We ran rev-vdW-DF2 on AsNbPTa (Cm) and found that its cell volume per atom is 16.8 Å3/atom.